At the HSE06 on r2SCAN+rVV10 geometries level, Gd-doped tetragonal (P42/nmc) HfO2 with Gd on 12.5% of cation sites and compensating vacancies on 3.12% of O sites (-2% biaxial strain relative to the polar phase's (001) plane, lowest-energy orientation for this phase, one Hf28Gd4O62 SQS cell) (remark: not checked against measurements; the tetragonal cell is distorted, and is tetragonal only on average; 4f levels left out) shows a calculated band gap (counting any defect levels) of 6.0 eV.

According to r2SCAN meta-GGA, Pb-doped Pbcn HfO2 (6.25 cat.% Pb) with compensating O vacancies on 3.12% of O sites (zero stress, one Hf30Pb2O62 special quasirandom structure (SQS)) (remark: not checked against measurements) has a calculated band gap (counting any defect levels) of 3.8 eV.

According to HSE06 on r2SCAN+rVV10 geometries, oxygen-doped wurtzite Al0.67Sc0.33N (12.5% of the anion sites) with 4.17% compensating cation vacancies (unstressed, one Al30Sc16N42O6 SQS, uniform polarity inversion across the flat-layer hexagonal state) has a calculated band gap (at the transition state) of 3.3 eV.

At the HSE06 on r2SCAN+rVV10 geometries level, Al-doped rutile TiO2 with 2 Al replacing Ti and 1 O vacancy per 8 formula units (lowest-energy arrangement considered, (100) film with in-plane lattice parameters fixed to those of RuO2, SG P1) (remark: not checked against measurements; functionals give different space groups) shows a calculated band gap of 3.8 eV.

At the DFT-LDA level, SrTiO3 (perovskite, 8 f.u. cell, 4 La in place of Sr, 4 Al in place of Ti) (one quasi-random cell, stress-free, space group Cc) (remark: not checked against measurements) shows a calculated band gap of 2.4 eV.

According to r2SCAN meta-GGA, Ga-doped wurtzite Al0.67Sc0.33N with Ga on 16.7% of cation sites ((0001) film, -2% biaxial strain, one Al24Sc16Ga8N48 SQS) (remark: the same calculation in HSE06 missed its lab check) has a calculated band gap (counting any defect levels) of 4.0 eV.

At the DFT-LDA level, tetragonal (P42/nmc) Hf0.5Zr0.5O2 with Si on 6.25% of the cation sites (clamped to the polar phase's (111) plane at 0% biaxial strain, in its own lowest orientation, one quasi-random Hf15Zr15Si2O64 cell) (remark: not checked against measurements; the tetragonal cell is distorted, and is tetragonal only on average) shows a calculated band gap (counting any defect levels) of 4.0 eV.

At the HSE06 on r2SCAN+rVV10 geometries level, B3-type GaN:Ge with cation-site occupancies of 18.8% Ge and 6.25% compensating vacancies (zero stress, one Ga36Ge9N48 special quasirandom structure (SQS)) (remark: this method missed its lab check) shows a calculated band gap (counting any defect levels) of 2.0 eV.